First-principles data

When trifluoroacetylacetone (enol) adsorbed on hydroxylated monoclinic ZrO2(-111), with 4.5 bridging OH per nm² (coverage 0.75 per nm², intact) is calculated with rev-vdW-DF2//r2SCAN+rVV10 (remark: not checked against measurements; at best metastable, as a reacted form is lower in r2SCAN+rVV10; a bond of the surface opens), the energy of adsorption, negative when adsorption is favorable is -1.35 eV. When a Ru atom (bonded to 10 C) of intact adsorbed RuCp2 on bare RuAl(110) (coverage 1.00 per nm²) is calculated with PBEsol ΔSCF on r2SCAN+rVV10 geometries (remark: its lab check passed, but had no case like this; its calibration, in a metal, may not carry over; at best metastable, as a reacted form is lower; a charge-transfer final state, so the main line may lie higher; less sure for a transition metal in a compound), the Ru 3d5/2 binding energy (referenced to the Fermi level, calibrated to one measured line) is 280.34 eV. We ran rev-vdW-DF2 on CH3CH(CH)NCHCNC(CH2)CH2* dissociation to CH3CH(C)NCHCNC(CH2)CH2* + H* at the (111) surface of nickel (remark: not checked against measurements) and found that its ΔE of reaction with adsorbates at infinite separation is -0.14 eV. We ran rev-vdW-DF2 on dissociation of adsorbed MoOI3 into MoI3* and O* on Si-terminated t-MoSi2(112) (tetragonal) (remark: the saddle has no imaginary mode on a rigid slab; further bonds break past the saddle) and found that its length of the breaking Mo-O bond in the transition state is 2.81 Å, its net charge on the adsorbate at the saddle point (Bader partitioning) is -2.19 e and its ZPE correction to Ea,fwd is -0.01 eV. When CHNH* → CH* + NH* on Ru(10-15) is calculated with harmonic transition-state theory on rev-vdW-DF2 (remark: this method missed its lab check on barriers), the lg(k_fwd/s⁻¹) at 200 °C is 4.6, the lg(k_fwd/s⁻¹) at 300 °C is 6.1, the lg(k_fwd/s⁻¹) at 400 °C is 7.2 and the log10 of the backward rate constant in site⁻¹ s⁻¹ at 300 °C and unit coverages is 0.6. We ran r2SCAN+rVV10 on the reaction CH3* + H* → CH4(g) (recombinative desorption) at two bonded surface atoms (Si-CH3 and C-H) on 4H-SiC(11-20), otherwise H-terminated (surface cell area 1.07 nm²) and found that its Bader charge of the reacting Si atom at the transition state is 2.89 e and its Bader charge of the reacting H atom at the transition state is 0.22 e. When aluminum nitride (space group P6_3mc) (wurtzite, uniaxial compression along [0001], all other stress components relaxed) is calculated with PBEsol, the compressive load per unit instantaneous area at 0.8% axial shortening is 2.45 GPa, the compressive load per unit instantaneous area at 2% axial shortening is 5.86 GPa, the compressive load per unit instantaneous area at 4% axial shortening is 10.8 GPa, the compressive load per unit instantaneous area at 6% axial shortening is 14.2 GPa, the compressive load per unit instantaneous area at 8% axial shortening is 15.4 GPa and the compressive load per unit instantaneous area at 9% axial shortening is 15.2 GPa. When an O atom (bonded to 1 In and 2 Ga; 3.73 Å from the defect) at interstitial H (charge -1; as H on metal; nearest metals In at 1.8 Å, Ga at 1.8 Å, Zn at 2.8 Å, Ga at 3.0 Å and In at 3.1 Å) in amorphous mixed oxide of indium, gallium and zinc in the atomic proportions 2:3:1 is calculated with HSE06 on r2SCAN geometries (remark: such values missed their lab check; a learned potential made the glass; usually not the lowest form at this charge), the ¹⁷O QCC (C_Q) is 5.52 MHz.